crystal & symmetry & method & remark & result \\
\hline
Fr2ZnCdI6 & P-3m1 & r2SCAN+SOC & - & hole mass (harmonic mean over directions) 0.786 m_e \\
Sr6Bi3I2Br & C2/m & r2SCAN+D3(BJ)-ATM & - & hole mass (harmonic mean over directions) 0.437 m_e; highest zone-centre vibration of the computed cell 136.1 cm⁻¹; energy of mixing from Sr2BiI and Sr2BiBr in the R-3m structure 4.538 meV/atom \\
Ca2ScTaO6 & R-3 & r2SCAN+D3(BJ)-ATM & - & hole mass (harmonic mean over directions) 0.754 m_e \\
CsKRbLaI6 & R3 & mBEEF & - & hole mass (harmonic mean over directions) 6.033 m_e; energy of mixing from CsRb2LaI6 and CsK2LaI6 in the R3 structure -1.523 meV/atom \\
Cs2SeF2BrCl3 & Fmm2 & r²SCAN & doubtful & hole mass (harmonic mean over directions) 1.941 m_e \\
ordered Ga0.375Al0.625As0.5P0.5 & R3m & r2SCAN-L & - & hole mass (harmonic mean over directions) 0.288 m_e \\
ordered AlP0.25As0.5Sb0.25 & Pmm2 & r²SCAN & - & hole mass (harmonic mean over directions) 0.349 m_e; shear modulus (Hill average) 42.95 GPa; Young's modulus (Hill average) 107.8 GPa; Poisson's ratio (Hill average) 0.254; Vickers hardness (empirical estimate) 6.486 GPa \\
SrSnN2 & I-42d & PBEsol+D3(BJ)-ATM & - & hole mass (harmonic mean over directions) 0.587 m_e; highest zone-centre vibration of the computed cell 669.3 cm⁻¹ \\
SnPb2SSe2 & P-3m1 & optB88-vdW & doubtful & hole mass (harmonic mean over directions) 0.118 m_e \\
ordered In0.6Al0.4P0.2As0.8 & R3m & LDA & - & hole mass (harmonic mean over directions) 0.103 m_e \\
ordered KMg0.5Zn0.5AuSe2 & C222 & MS1 & - & hole mass (harmonic mean over directions) 0.431 m_e \\
Tl2SrPbBr6 & R3 & LDA & - & hole mass (harmonic mean over directions) 1.758 m_e; energy of mixing from TlPbBr3 and TlSrBr3 in the R3c structure 4.561 meV/atom \\
ordered RbAl0.75Ga0.25Si0.5Ge0.5 & Imm2 & r²SCAN & - & hole mass (harmonic mean over directions) 0.126 m_e; highest zone-centre vibration of the computed cell 435.9 cm⁻¹; energy of mixing from Rb2Ga2SiGe and Rb2Al2SiGe in the P-6m2 structure 3.500 meV/atom \\
Ga3Al4P6As & R3m & BEEF-vdW & - & hole mass (harmonic mean over directions) 0.285 m_e \\
KRb2Nb3O9 & P3m1 & mBJ & doubtful & hole mass (harmonic mean over directions) 2.132 m_e \\
Ca2Nb2O7 & C2/m & GGA-PBEsol & doubtful & hole mass (harmonic mean over directions) 1.782 m_e \\
Ag2AlGaS2Te2 & P1 & r2SCAN+D3(BJ)+SOC & - & hole mass (harmonic mean over directions) 0.331 m_e; energy of mixing from AgAlSTe and AgGaSTe in the Cc structure 0.721 meV/atom \\
ordered Cs0.5K0.5RbTe & P-3m1 & TM & - & hole mass (harmonic mean over directions) 0.524 m_e \\
MgAcSnBr & R-3m & vdW-DF2 & - & hole mass (harmonic mean over directions) 0.394 m_e \\
InAlO3 & C2/m & rVV10 & doubtful & hole mass (harmonic mean over directions) 2.661 m_e \\
Na2CdI4 & I-42m & r²SCAN & - & hole mass (harmonic mean over directions) 1.292 m_e \\
Na2ZnSiTe4 & I-4 & GGA-PBEsol & - & hole mass (harmonic mean over directions) 0.389 m_e; elastic constant C11 46.25 GPa; elastic constant C12 21.32 GPa; elastic constant C13 20.47 GPa; elastic constant C33 17.99 GPa \\
Zr2N2O & I4/mmm & vdW-DF3-opt1 & doubtful & hole mass (harmonic mean over directions) 0.748 m_e \\
PdSnSeS2 & C2/m & r2SCAN+rVV10 & - & hole mass (harmonic mean over directions) 1.036 m_e; highest zone-centre vibration of the computed cell 372.7 cm⁻¹; energy of mixing from PdSnSe3 and PdSnS3 in the C2/m structure -3.389 meV/atom \\
CsRhSe2 & P-3m1 & r²SCAN & - & hole mass (harmonic mean over directions) 1.236 m_e \\
Ca3Nb2O8 & C2/m & GGA-PBEsol & doubtful & hole mass (harmonic mean over directions) 2.392 m_e \\